Simulation summary

monoclinic O4 Rb1 Ti2 (space group #12) by r²SCAN -> density 4.47 g/cm³, cohesive energy 6.06 eV/atom